Calculated properties

Q: What does r2SCAN+U give for NaCrTcO4 [No. 1]?
A: The volume is 12.2 Å^3/atom.

Q: What does GGA-PBE give for MnFe2B2 [P4/mbm]?
A: The maximum local magnetic moment is 2.14 Bohr magnetons, the μ_0M_s is 1.52 T, the absolute spin polarisation at the Fermi level is 5 % and the energy advantage of parallel spin alignment over the best alternative arrangement is 64 meV per magnetic atom.